First-principles data

PBE0-D3(BJ) predicts that the gas-phase reaction BiH3 + H2O → BiH2(OH) + H2 (remark: not checked against measurements) has a reaction enthalpy at 298 K of 30.9 kJ/mol and a reaction entropy at 298 K and 1 bar of -15 J/(mol K).
transition-state theory on ωB97M(2)//PBE0-D3(BJ) predicts that the gas-phase reaction SiH2(NHtBu)2 → Si(NHtBu)2 + H2 (remark: not checked against measurements) has a log10 of the high-pressure rate constant in s⁻¹ (200 °C) of -20.1, a log10 of the high-pressure rate constant in s⁻¹ (300 °C) of -14.3 and a log10 of the high-pressure rate constant in s⁻¹ (400 °C) of -10.2.
scalar-relativistic r²SCAN gives an isolated neutral Se–Zr atom pair (lowest-energy state found, separate α and β spatial orbitals) a net number of unpaired spins (0.3 Å apart) of 2, a net number of unpaired spins (0.35 Å apart) of 2, a net number of unpaired spins (0.4 Å apart) of 2, a net number of unpaired spins (0.45 Å apart) of 2, a net number of unpaired spins (0.5 Å apart) of 0.00 and a net number of unpaired spins (0.6 Å apart) of 0.00.
PBE0-D3(BJ)/SMD//B3LYP-D4 gives the aqueous cleavage of the Si-C bond of Si(CH3)2(OH)-CH3 (a cluster model of a low-k organosilicate) by acid hydrolysis with H3O⁺ (3 further explicit waters, etchant at 1 mol/L, dissociative path) (remark: this method missed its lab check; in ωB97M-V/SMD it lies below a neighboring minimum, so is no barrier from that side; probably too high, as the hydronium must stay beside the bond) a Gibbs energy of the second transition state relative to the separated reactants (H transfer, 25 °C) of 110.4 kJ/mol.
DFT (r2SCAN) predicts that the hcp Ru(0001) / C11b Re2Al(103) junction (bottom-to-top order, commensurate at 18:6 surface unit cells, ≤2.8% strain, close-packed directions aligned) (remark: an idealized interface; a lower structure may exist) has a net Bader charge per area of the lower Ru of -3.4 e/nm² and a net Bader charge per area of the upper Re2Al of 3.4 e/nm².
DFT (r2SCAN) predicts that manganese impurity at the CSL Σ9 (221)[1-10] symmetric tilt boundary in fcc copper (solute swapped for a Cu atom 3.4 Å from the plane of the boundary, one per 0.77 nm² of boundary area) (remark: this method missed its lab check) has a segregation energy from a substitutional site in bulk Cu (negative if bound) of -0.03 eV.
HISS + transition-state theory with r²SCAN prefactors gives interstitial H in amorphous In-Ga-Zn oxide (In:Ga:Zn = 2:1:3) (162-atom sample no. 2) (remark: a learned potential made the glass; the activation energy is too high, to judge by measurements) an activation energy of the defect's diffusivity (charge +1, 100 to 400 °C) of 1.14 eV and a log10 of the diffusivity's Arrhenius prefactor in cm²/s (charge +1, 100 to 400 °C) of -1.0.
hybrid DFT (HSE06) gives an O vacancy with 2 neighboring O replaced by 2 N, near the a-Al2O3/a-InGa3Zn2O8 interface (within non-crystalline InGa3Zn2O8, 0.3 Å from interface no. 1) (remark: one site in one model) a net spin moment (charge state +3) of 1 μB and a largest Hirshfeld spin of one atom, on N (charge state +3) of 0.41 μB.
rev-vdW-DF2 predicts that the reaction CH3NC(CH3)NCH2* → CH3NC(CH3)NCH* + H* on Co(0001) (remark: this method missed its lab check) has an activation barrier from the adsorbed reactant of 0.30 eV and an energy of the transition state relative to the gas-phase reactant of -2.21 eV.
hybrid DFT (HSE06) predicts that a vanadium interstitial defect in diamond cubic Si in No. 227 (net charge +2, spin state S = 3/2, defect symmetry ~Td) has a net spin on all the Si atoms of 0.60 electrons and a net spin on all the V atoms of 2.40 electrons.
rev-vdW-DF2 predicts that HCOOH* → HCO* + OH* on Ir(111) precovered with 11.6 F atoms/nm² (1.03 nm² of surface per periodic cell) (remark: this method missed its lab check on clean surfaces' barriers; any barrier to entering the layer is left out) has an energy of the transition state relative to the gas-phase reactant of -1.05 eV.
r²SCAN on r²SCAN+rVV10 geometries predicts that a surface Mo atom (bonded to 2 O and 10 Mo, and to O of the adsorbate; 1.1 Å below the adsorbate-free surface's top heavy atom) beside intact adsorbed acetylacetone (enol) on Mo(110), with half a layer of O in threefold hollows (2×1) (coverage 0.89 per nm²) (remark: at best metastable, as a reacted form is lower) has a Bader charge of Mo (ground state) of 0.73 e and a Bader charge of Mo (with the core hole, counting its charge) of 0.28 e.